Q: What does r²SCAN give for Co$_2$IrGa$_3$ intermetallic (P4/mmm, No. 123)?
A: The density of states at the Fermi energy is 0.25 per eV per atom.